DFT results

| Formula | System | Functional | Remark | Core-level C 1s binding energy (from the vacuum level of the adsorbate-free surface, calibrated to one measured line) [eV] |
|---|---|---|---|---|
| hydroxylated monoclinic HfO2(-111), with 2.3 terminal OH and 2.3 bridging OH per nm² | C atom (bonded to 4 C; one of 2 alike) of intact adsorbed 2,2,6,6-tetramethyl-3,5-heptanedione (enol), coverage 0.57 per nm² | r²SCAN ΔSCF on r²SCAN+rVV10 geometries | its lab check passed, but had no case like this; at best metastable, as a reacted form is lower | 290.84 |